Calculated properties

formula; symmetry; theory; ΔE_f [eV/atom]; expt.
RaAc₅Sb₂Te₄; P4/mmm; r2SCAN+rVV10; -1.7; -
Ti₇CdC₆H₂; R-3m; DFT (LDA); -0.8; -
K₂PdC₂; P-3m1; DFT (r2SCAN); -0.1; -
TaWPt; P4/nmm; revTPSS; -0.3; -
Ba₁₄RhAg₁₃Sb₁₃H; P-6; HSEsol; -0.8; -
alpha-silver aluminum oxide; -; DFT (r2SCAN); -2.2; -
LaNiO₃; R-3; hybrid DFT (HSE06); -2.4; -
NaY2S3; P63/mmc; DFT (r2SCAN); -2.1; -
Ni₅Pd₂; Ibam; DFT (r2SCAN); 0.1; -
W3Se5S; Cmc21; DFT (r2SCAN); -0.7; -
Li₂FeO₂; P4₂/nmc; r2SCAN+U; -1.8; -
BeAl₂Si₂C₄; P6₃/mmc; hybrid DFT (HSE06); -0.1; -
Sr₄GeTe₂; Pbam; r2SCAN+rVV10; -1.4; -
Ti₃CuC₂ MAX phase; -; DFT-PBEsol; -0.6; -
titanium monotelluride (TiTe); P6₃/mmc; r2SCAN+rVV10; -0.8; -
Mo7Al6B28; P6/m; DFT (r2SCAN); -0.2; -
TlAc3O3; C2/m; r2SCAN+rVV10; -2.8; -
Rb₂Ge₂Se₅; I-42m; r2SCAN+rVV10; -0.8; -
calcium sulphate (CaSO₄); I4₁/a; DFT (r2SCAN); -2.3; CaSO4 (beta soluble): formation enthalpy -1420.8 kJ/mol
LiBa₂OsO₆; Fm-3m; r2SCAN+U; -2.2; -
ordered In₀.₈Al₀.₂N; Cm; DFT (r2SCAN); -0.4; -
anti-Ruddlesden-Popper Sr₄Sb₂O; I4/mmm; r2SCAN+rVV10; -1.8; -
CsSc10Hf4Te24; C2/m; DFT-PBEsol; -1.1; -
aluminium phosphide (AlP); Pm-3n; hybrid DFT (HSE06); -0.6; AlP (zinc blende, F-43m): formation enthalpy -167 kJ/mol (298 K)